First-principles data

PET-OMat-S (machine-learned potential) run on cubic NaCaTlSi [F4̄3m] finished: bulk modulus B = 33 GPa
r²SCAN run on orthorhombic LaYAl₂O₆ [Imm2], +0.8% uniaxial strain along [100] finished: conduction-band effective mass = 0.76 m_e
PBE0-1/3 run on tetragonal ordered Sn₀.₂₅Ge₀.₅Si₀.₂₅S₂ [P4̄], on the lattice of SnGe2SiSe8 finished: calculated energy gap = 4.7 eV
r²SCAN run on ScAl6GaN8 [P3m1] finished: bulk modulus B = 198 GPa
PBEsol+DMFT run on tetragonal CrFe₅Pd₂ [I4/mmm] finished: calculated energy gap = 0.0 eV
HSE06 run on orthorhombic ZrNb₂C₂ [Immm] finished: lowest ω_opt(Γ) (< 0 if imaginary) = 174.3 cm⁻¹
SevenNet-0 (machine-learned potential) run on NbRh2Co [P4/mmm] finished: isotropic shear modulus μ (Hill approximation) = 62.99 GPa, VRH-averaged elastic modulus E = 174.4 GPa, single-crystal elastic constant C11 = 297.7 GPa, single-crystal elastic constant C12 = 215.9 GPa, single-crystal elastic constant C13 = 221.6 GPa, single-crystal elastic constant C33 = 374.8 GPa
r²SCAN run on Co6Zn2CdSi3 [Cmmm] (remark: doubtful: a missing or small moment may come from starting with too little spin, or none) finished: E_f = -0.2 eV atom⁻¹
HSE06 run on trigonal Mg₃Cu₂Zn₂P₄ [P3̄m1], -2.4% uniaxial strain along [11-20], other dimensions held finished: calculated energy gap = 0.0 eV
PET-OMat-S (machine-learned potential) run on hexagonal SrMgGe₄ [P6/mmm] finished: cell volume per atom = 22 A^3/atom
GW (G₀W₀@r2SCAN) run on WMo₂S₆, nanosheet finished: calculated energy gap = 2.6 eV
HSE06 run on orthorhombic ordered Sn₀.₁Ge₀.₃Si₀.₆ [Imm2] finished: largest Ge–ligand distance in the first coordination shell = 2.575 angstrom
PBEsol run on NaHgS [C2/m], on the lattice of NaHgSe finished: ⟨d_NN⟩ = 2.536 angstrom, average distance from the S site to its first coordination shell = 2.382 angstrom
OFR2 run on trigonal Ti₂Ni₃Si₄ [P3̄m1] finished: E_f = -0.4 eV atom⁻¹
MACE-MPA-0 (machine-learned potential) run on orthorhombic Ba₃CrN₃ [Cmcm] finished: isotropic shear modulus μ (Hill approximation) = 19.48 GPa, VRH-averaged elastic modulus E = 51.17 GPa, Poisson's ratio from the Hill-averaged bulk and shear moduli = 0.313, speed of sound (longitudinal, polycrystalline) = 3.614 km/s, polycrystalline transverse sound velocity = 1.885 km/s, Debye temperature from elastic constants = 224.5 K
PBEsol run on orthorhombic Zr₂CrTi₂Mn [Cmcm] finished: mean density of states in a window of roughly ±0.4 eV centred on E_F = 1.101 states/eV per atom, isotropic shear modulus μ (Hill approximation) = 35.24 GPa, VRH-averaged elastic modulus E = 97.84 GPa, Poisson's ratio from the Hill-averaged bulk and shear moduli = 0.388, speed of sound (longitudinal, polycrystalline) = 5.398 km/s, polycrystalline transverse sound velocity = 2.309 km/s
HSE06 run on tetragonal ScRhSnAl₄ [P4/mmm] finished: single-crystal elastic constant C33 = 207.3 GPa, single-crystal elastic constant C44 = 36.62 GPa, Poisson's ratio from the Hill-averaged bulk and shear moduli = 0.283, speed of sound (longitudinal, polycrystalline) = 5.933 km/s, polycrystalline transverse sound velocity = 3.265 km/s, Debye temperature from elastic constants = 414.9 K
r²SCAN run on triclinic ScGaNb₂O₈ [P1̄], +4.5% biaxial strain in the (010) plane finished: conduction-band effective mass = 2.57 m_e
LDA run on tetragonal CaCrCoC₂ [I4̄m2], spins up-up-down (remark: doubtful: it includes the strain energy of another functional's geometry) finished: E − E(FM start) = 0.229 meV per Cr atom
HSE12s run on MgLa3N [Pmmm], -3% biaxial strain in the (010) plane finished: calculated energy gap = 0.0 eV
sX-LDA run on Zn2SiO4 [I-42d] finished: calculated energy gap = 4.6 eV; vs lab value: Zn2SiO4 (willemite, R-3): band gap = 5.4 eV
vdW-DF3-opt2 run on TiNi4Cu [F-43m], at 10 GPa finished: cell volume per atom = 11 A^3/atom
B1WC run on monoclinic NaTlBr₂Cl₂ [Cm] finished: calculated direct gap E_g,dir = 2.859 eV
SOGGA run on cubic NbRu₇ [Fm3̄m] finished: cell volume per atom = 14 A^3/atom